r2SCAN gives In5GaPAs5 (space group Cm) (remark: doubtful: it includes the strain energy of another functional's geometry) a formation energy of -0.38 eV/atom.